First-principles data

When a (01-12)-oriented Mg<sub>4</sub>TeSe<sub>3</sub> surface [R-3m, #166] is calculated with r²SCAN+rVV10, the surface energy is 0.64 J/m². When the (010) surface of Fe2MnGa [Immm] is calculated with r²SCAN, the work function is 4.35 eV.